DFT results

Pt(111) bonded to Ti2N(111) by r2SCAN+rVV10 (remark: this method failed its lab check) => work of separation 4.39 J/m², work of adhesion (at most twice the metal's surface energy) 4.20 J/m², contact angle 0 degrees
cubic PbS(111) covered by InSe(0001) [P-6m2] by r2SCAN+rVV10 => work of separation 0.27 J/m², shortest distance across 3.51 Å, interface dipole 0.66 eV
rhombohedral Ba3Nb2O8(01-12) covered by tetragonal Nb3B2(100) by r2SCAN+rVV10 (remark: this method failed a lab check: work of separation) => work of separation 1.59 J/m²
orthorhombic InBr(010) covered by rhombohedral Ni3C(10-14) by r2SCAN+rVV10 (remark: this method failed a lab check: work of separation) => work of separation 1.85 J/m²